Simulation summary

[UppASD on a fit to orders in HSE06] CoF₃ (C2/c): Néel temperature that the spin dynamics takes = 475 K, frequency of the highest magnons at 300 K = 11.5 THz, width of the highest magnons' line at 300 K = 1.7 THz
[UppASD on a fit to orders in HSE06] CaLaFeO4 (P4/nmm): Néel temperature that the spin dynamics takes = 476 K, frequency of the highest magnons at 300 K = 18.2 THz, width of the highest magnons' line at 300 K = 2.0 THz
[UppASD on a fit to orders in HSE06] A-site-ordered perovskite SmCu₃Fe₄O₁₂: Néel temperature that the spin dynamics takes = 651 K, frequency of the highest magnons at 300 K = 14.6 THz, width of the highest magnons' line at 300 K = 1.3 THz
[UppASD on a fit to orders in HSE06] LiMnAs (P4/nmm): Néel temperature that the spin dynamics takes = 850 K, frequency of the highest magnons at 300 K = 39.0 THz, width of the highest magnons' line at 300 K = 1.8 THz
[UppASD on a fit to orders in HSE06] SrRu₂O₆ (P-31m): Néel temperature that the spin dynamics takes = 367 K, frequency of the highest magnons at 300 K = 21.9 THz, width of the highest magnons' line at 300 K = 3.3 THz